First-principles data

## ordered Sn₀.₅Si₀.₅O₂ [#30]
MACE-MPA-0 (machine-learned potential) results
Debye temperature from elastic constants: 483.9 K

## W2Cr2P3N [P3m1]
PET-OMat-S (machine-learned potential) results
Debye temperature from elastic constants: 473.9 K